With RPBE, we obtain for the Zr2Ni3P3(001) surface in Pnma a DFT-RPBE adsorption energy E_ads of H of -0.52 eV, an adsorption energy of OH calculated with the RPBE functional of -1.13 eV and a RPBE-calculated ΔE_ads(H) − ΔE_ads(OH) of 0.61 eV.
With RPBE, we obtain for the Pd8ZnSb2(123) surface in Immm a DFT-RPBE adsorption energy E_ads of H of -0.30 eV, a DFT-RPBE adsorption energy E_ads of S of -0.784 eV and a hydrogen adsorption energy minus sulfur adsorption energy calculated with the RPBE functional of 0.48 eV.
Calculations on the τ-Ni21B6Sb2(100) surface with RPBE yield a DFT-RPBE adsorption energy E_ads of H of -0.49 eV, an adsorption energy of CH3 calculated with the RPBE functional of 0.64 eV and a RPBE-calculated ΔE_ads(H) − ΔE_ads(CH3) of -1.13 eV.
Calculations on the (10-12) surface of BaZnGe in P63/mmc with RPBE yield a DFT-RPBE adsorption energy E_ads of H of -0.54 eV.